Calculated properties

r²SCAN+rVV10 predicts that the etch step *Mg + *OH + HBr(g) → *Mg-Br + H2O(g) (HBr turning OH into H2O; once the site has reacted with 1 HBr) on clean MgO(100) surface (1.41 nm² cell) has a product Mg-Br bond length (new bond) of 2.67 Å.